Computed values

* cubic Fe3Ir13 (space group Im-3m, #229), ion: Ir, by: vacancy, directions: 1: r²SCAN (on a learned potential's structures, which DFT didn't relax again where its forces were small, with any size correction from that potential's own relaxations) migration energy for vacancy-mediated Ir diffusion along the most favorable pathway 2.08 eV